First-principles data

We ran r2SCAN+rVV10 on a neutral W vacancy (5-fold site) in W2CrTeO12 [P1] (32-atom cell, from the pure elements) (remark: doubtful: it includes the strain energy of another functional's geometry) and found that its defect formation energy is 17.6 eV.